Calculated properties

Compound	Case	Theory	Remark	Result
reaction Al(CH3CH(CH2)CH3)2* + Ni(tmeda)Cl2* → Al(CH3CH(CH2)CH3)2Cl* + Ni(tmeda)Cl* on Al-terminated NiAl(100)	tmeda: tetramethylethylenediamine	harmonic transition-state theory on optB88-vdW//rev-vdW-DF2	the same calculation in rev-vdW-DF2 missed its lab check on barriers; the saddle has no imaginary mode on a rigid slab; the barrier may be far too high, as the path may not begin at the reactant's lowest pose	log10 of the forward reaction rate per site in s⁻¹ at unit coverages and 200 °C 4.3; log10 of the forward reaction rate per site in s⁻¹ at unit coverages and 300 °C 6.1; log10 of the forward reaction rate per site in s⁻¹ at unit coverages and 400 °C 7.3; base-10 logarithm of the per-site reverse rate constant in s⁻¹ at 300 °C and unit coverages 4.6
outward diffusion of carbon at the ferromagnetic Ni(111) surface	C areal density 2.1 nm⁻², from the energetically preferred site 2.15–4.3 Å below the surface to that in the top 2.15 Å	RPBE on rescaled rev-vdW-DF2 geometries	the same calculation in rev-vdW-DF2 missed its lab check	ZPE-uncorrected overall barrier 1.80 eV